DFT results

In5K3Se8 [P422] by r2SCAN+rVV10 with independent particles and HSE06's gap, at 589 nm => birefringence at 589 nm (if below the direct band gap) 0.188, sub-direct-gap refractive index n(589 nm) 2.79
Cs2SBr4 [P4/mmm] by r2SCAN+rVV10 with independent particles and HSE06's gap, at 589 nm => birefringence at 589 nm (if below the direct band gap) 0.599, sub-direct-gap refractive index n(589 nm) 2.05
sodium stannite (Na2SnO2) [Pbca] by r2SCAN+rVV10 with independent particles and HSE06's gap, at 589 nm => birefringence at 589 nm (if below the direct band gap) 0.339, sub-direct-gap refractive index n(589 nm) 2.25
3R-copper aluminum oxide by r2SCAN+rVV10 with independent particles and HSE06's gap, at 589 nm => birefringence at 589 nm (if below the direct band gap) 0.378, sub-direct-gap refractive index n(589 nm) 2.25